Calculated properties

With LDA on r2SCAN+rVV10 geometries, we obtain for a Pca2_1 Hf0.5Zr0.5O2 (011) slab in vacuum (8 cation layers) (c-axis polarization, alternating hafnium and zirconium planes, H2O uptake of 2 per 37 Å² per side) (remark: not checked against measurements; it may have no barrier to the lower form; sensitive to the arrangement of H; only metastable) a vacuum level (VL) offset of the +P face with respect to the −P face of -1.98 eV.